Simulation summary

Within r²SCAN, Ca3ScNP2 [No. 71] is found to have a conduction-band effective mass of 0.28 m_e.
BaRhO6I [No. 149] (pressurized to 10 GPa) was studied in LDA, where its conduction-band effective mass equals 1.11 m_e.